Calculated properties

At the HSE06 on r2SCAN geometries level, Mg_Si at a 60-degree perfect dislocation in Si [#227] (Burgers vector 1/2⟨110⟩, line along ⟨110⟩, glide plane (111), core structure: glide set, with a 5/7 ring and its core atoms paired along the line, one defect per 15.4 Å of line) (remark: not checked against measurements) shows a most stable charge state (at the core, Fermi level at mid-gap) of 0.00 e, a most stable charge state (in the bulk, Fermi level at mid-gap) of -1 e, a transition level above the bulk valence band (+2/0, at the core) of 0.35 eV, a transition level above the bulk valence band (+1/0, in the bulk) of 0.24 eV, a transition level above the bulk valence band (0/-1, in the bulk) of 0.45 eV and a transition level above the bulk valence band (-1/-2, in the bulk) of 0.81 eV.